Simulation summary

Task: estimate the r2SCAN+rVV10 result for KAlTaN3 (potassium aluminum tantalum nitride) (space group Cc, monoclinic).
Answer: mass density 5.54 g cm⁻³, decomposition energy (negative if stable) 85 meV atom⁻¹ and cohesive energy per atom 5.80 eV per atom